Simulation summary

formula & space group & system & method & remark & electron affinity χ [eV] \\
\hline
Cd2Zn3S5 & Cm & (010) surface, 7.8 Å film & r2SCAN+D3(BJ) & - & 3.7 \\
Ga$_{3}$B$_{2}$P$_{3}$Sb$_{2}$ & R3m, rhombohedral & (11$\bar{2}$0)-oriented surface, t$_{film}$ = 7.5 Å & r2SCAN+SOC & - & 4.2 \\
Cs$_{2}$SnBr$_{4}$I$_{2}$ & I4/mmm, tetragonal & (100)-oriented surface, t$_{film}$ = 7.9 Å & HISS & - & 4.7 \\
BaSbSe2F & P21/c & sheet, 2 layers & HSE12+SOC & - & 4.1 \\
MgCd2STe2 & Cm & (010) surface, 6.6 Å film & HISS+SOC & - & 3.3 \\
Al$_{6}$PAs$_{5}$ & C2, monoclinic & (100)-oriented surface, t$_{film}$ = 17.9 Å & vdW-DF-cx & - & 4.3 \\
indium zirconium iodide (In$_{2}$ZrI$_{6}$) & R$\bar{3}$, rhombohedral & isolated sheet, number of layers: 4 & mBEEF & - & 4.4 \\
MoSSe & - & P on the S site in a sheet, 1 out of 12 & r2SCAN+D3(BJ)-ATM & doubtful & 5.7 \\
tetragonal double perovskite Cs$_{2}$AgAuCl$_{6}$ & - & (100)-oriented surface, t$_{film}$ = 14.4 Å & hybrid DFT (HSE06) & - & 4.9 \\
Hf$_{2}$S$_{3}$Se & Pm, monoclinic & isolated sheet, 1 monolayer & MGGAC & doubtful & 5.2 \\
yttrium tungsten nitride (YWN$_{3}$) & Cmcm, orthorhombic & (001)-oriented surface, t$_{film}$ = 9.0 Å & DFT (PBEsol) & - & 5.0 \\
InAl$_{2}$NP$_{2}$ & I$\bar{4}$m2, tetragonal & (100)-oriented surface, t$_{film}$ = 7.5 Å & hybrid DFT (HSE06) & - & 3.9 \\